We ran r2SCAN on SiGe (space group F-43m) doped with 7.3×10²⁰ cm⁻³ P occupying 3.12% of the Si sublattice (ordered alloy, periodic array of neutral dopants, at the undoped r2SCAN lattice) (remark: not checked against measurements) and found that its change in Fermi level penetration into the conduction band caused by the spin–orbit interaction (undoped host, rigid-band model, matched electron concentration) is 0.000 eV.

We ran r2SCAN on Si (Fd-3m) with Tl on 3.12% of the Si sites (1.5×10²¹ cm⁻³) (periodic array of neutral dopants, at the undoped r2SCAN lattice) (remark: not checked against measurements) and found that its change in Fermi level penetration into the valence band caused by the spin–orbit interaction (undoped host, rigid-band model, matched hole concentration) is 0.015 eV.

We ran r2SCAN on 4H-SiC (P63mc) with P on 1.56% of the Si sites (7.6×10²⁰ cm⁻³) (periodic array of neutral dopants, site beside 4 C (quasi-cubic), at the undoped r2SCAN lattice, site symmetry 3m) (remark: not checked against measurements; another form is close in energy, and other methods may prefer it) and found that its change in Fermi level penetration into the conduction band caused by the spin–orbit interaction (undoped host, rigid-band model, matched electron concentration) is 0.000 eV.

When ZnO (P63mc) with I on 6.25% of the O sites (2.6×10²¹ cm⁻³) (periodic array of neutral dopants, at the undoped r2SCAN lattice) is calculated with r2SCAN (remark: not checked against measurements), the change in Fermi level penetration into the conduction band caused by the spin–orbit interaction (undoped host, rigid-band model, matched electron concentration) is 0.000 eV.